Simulation summary

formula & space group & functional & density of states within about 0.2 eV of the Fermi level [states/eV per atom] & shear modulus (Hill average) [GPa] & Young's modulus (Hill average) [GPa] & elastic constant C11 [GPa] & elastic constant C12 [GPa] & elastic constant C13 [GPa] \\
\hline
YRh$_2$GaGe & P4/nmm & r²SCAN & 0.585 & 39.05 & 107.7 & 186.1 & 124.8 & 130.5 \\